DFT results

Task: estimate the r2SCAN+rVV10 result for KNaMnCl6 in #149.
Answer: formation energy per atom -1.7 eV per atom

Task: estimate the PBEsol+D3(BJ)-ATM result for SrGeCl6 in #225.
Answer: formation energy per atom -1.4 eV per atom

Task: estimate the DFT-r2SCAN result for LiAgIn2Se4 in #39.
Answer: formation energy per atom -0.8 eV per atom

Q: What does DFT-PBEsol give for Zn2Ge3 in C2/m?
A: The formation energy per atom is 0.2 eV per atom.

Task: estimate the rev-vdW-DF2 result for YSeF in #12.
Answer: formation energy per atom -2.9 eV per atom

Task: estimate the DFT-HSE06 result for Ag3BrI2 in #44 (remark: doubtful: it includes the strain energy of another functional's geometry).
Answer: formation energy per atom -0.5 eV per atom

Q: What does MS-PBEl give for Al2RuCu2 in #139 (remark: doubtful: it includes the strain energy of another functional's geometry)?
A: The formation energy per atom is -0.5 eV per atom.

Q: What does SCAN+rVV10 give for SrFeAl2 in Cmcm (remark: not the ground state; doubtful: it includes the strain energy of another functional's geometry)?
A: The formation energy per atom is -0.1 eV per atom.